First-principles data

| compound | theory | shortest interfacial C–Rh bond, adsorbate C to surface Rh [Å] | C–H bond distance in the adsorbate [Å] | length of the C–C bond in the adsorbed state [Å] | C–O bond distance in the adsorbate [Å] | O–H bond distance in the adsorbate [Å] |
|---|---|---|---|---|---|---|
| CH₃COH adsorbed on the Rh (111) facet | rev-vdW-DF2 | 1.90 | 1.10 | 1.50 | 1.32 | 1.00 |